First-principles data

GGA-PBEsol run on BaFe2Al9 [P6/mmm] finished: V/N = 18 Å^3/atom
GGA-PBEsol run on L11 PtCu [R-3m], (11-20) surface, 5.5 Å film finished: WF = 5.1 eV
vdW-DF2 run on TiVO4 [No. 65], (010) slab, 6.6 Å film finished: ionization energy = 5.7 eV
GGA-PBEsol run on stishovite (silicon(IV) oxide) [No. 136], Hf_Si, 1 in 8 finished: unit-cell parameter a = 4.295 Å, c-axis lattice parameter = 2.752 Å, ⟨d⟩ from the doped site to its 6 NNs = 1.996 Å, per-atom volume change ΔV/V_0 = 7.577 %